Calculated properties

Rb2CuPuBr6 (C2/m, #12)
functional: r2SCAN+rVV10
heat of formation: -1.64 eV per atom

PtGaSi (P4/nmm, #129)
functional: r2SCAN meta-GGA
heat of formation: -0.57 eV per atom

MgS (P6_3/m, #176)
functional: r2SCAN+rVV10
heat of formation: -1.55 eV per atom
experiment: MgS (Fm-3m): formation enthalpy -346 kJ/mol (298.15 K)

Sr2Rh4SnGe3 (P-4m2, #115)
functional: r2SCAN meta-GGA
heat of formation: -0.73 eV per atom

KAuSe5 (Ibam)
functional: r2SCAN+rVV10
heat of formation: -0.37 eV per atom

Ca2NpN3 (C2/m, #12)
functional: r2SCAN meta-GGA
heat of formation: -1.47 eV per atom

ScPd8Te2 (Immm, #71)
functional: r2SCAN meta-GGA
heat of formation: -0.47 eV per atom

EuAlTaO5 (C2/c, #15)
functional: r2SCAN meta-GGA
heat of formation: -3.30 eV per atom

Cs2YPuS4 (P2/m)
functional: r2SCAN+rVV10
heat of formation: -2.06 eV per atom

VF3 (I4_1/a, #88)
functional: r2SCAN+U
heat of formation: -3.18 eV per atom
experiment: VF3 (R-3c): formation enthalpy -319 kcal/mol (298 K)

Ta2Rh2In (I4/mmm, #139)
functional: r2SCAN meta-GGA
heat of formation: -0.48 eV per atom

NaYb(CO3)F2 (Pnma, #62)
functional: r2SCAN meta-GGA
heat of formation: -2.79 eV per atom

VFe4Rh (Cmmm, #65)
functional: r2SCAN meta-GGA
heat of formation: -0.18 eV per atom

Sc4Pd3 (R-3m)
functional: r2SCAN meta-GGA
heat of formation: -0.74 eV per atom

NaCl-type HgPo
functional: r2SCAN+rVV10
heat of formation: 0.01 eV per atom

C15H15NO4 (P-1, #2)
functional: r2SCAN+rVV10
heat of formation: -0.22 eV per atom

LaCoAl5 (P4/mmm, #123)
functional: r2SCAN meta-GGA
heat of formation: -0.34 eV per atom

Sr2NiPt4Sn3 (P-4m2, #115)
functional: r2SCAN meta-GGA
heat of formation: -0.70 eV per atom

GeSb (C2/m, #12)
functional: r2SCAN+rVV10
heat of formation: 0.05 eV per atom

Y6CoTe5 (C2/m, #12)
functional: r2SCAN+rVV10
heat of formation: -1.38 eV per atom

CaY (P4/nmm)
functional: r2SCAN meta-GGA
heat of formation: 0.07 eV per atom

Cu3TiS4 (P-43m, #215)
functional: r2SCAN meta-GGA
heat of formation: -0.75 eV per atom

ThCoSb (F-43m, #216)
functional: r2SCAN meta-GGA
heat of formation: -0.69 eV per atom

Ba2Pt3O8 (R-3m, #166)
functional: r2SCAN meta-GGA
heat of formation: -1.42 eV per atom